Computed values

| formula | space group | case | theory | result | experiment |
|---|---|---|---|---|---|
| rhombohedral MgAgYTe₃ | #160 | temperature: 600, bands: hse06, carriers: electrons, doping: 19 | strained cells' levels (r2SCAN, without spin-orbit coupling) | electron deformation potential 1.3 eV | - |
| Ta2O5 | C2 | - | r2SCANh, of the electrons alone, at long wavelengths | double refraction 0.322; refractive index 2.263 | Ta2O5 (phase not stated): refractive index 2.28 (at 400 nm) |
| TiZn2Sn | P4/mmm | (110) surface | r²SCAN | work function Φ 4.03 eV | - |
| hexagonal CuMgSi | #194 | - | r²SCAN | E_f -0.09 eV per atom | - |
| tetragonal ThLa₂O₄Te (1 0 3) | #123 | - | r2SCAN+rVV10 | specific surface energy 0.99 J/m² | - |
| monoclinic Nb₄TiHfS₁₈ | #6 | - | r²SCAN | width of the energy window where the principal components of Re ε differ in sign 1.18 eV; C* 6; CIE 1976 lightness (L*) 66; red–green coordinate a* 2; b* 6; smallest eigenvalue of the plasma frequency tensor 0.71 eV | - |
| cubic Cu₂Pb₃O₄ | #229 | - | r2SCAN+U | magnetic moment per atom 0.00 μ_B/atom | - |
| CaIr4Sn2Sb9As | P1 | - | r2SCAN+rVV10 | calculated bandgap energy 0.11 eV | - |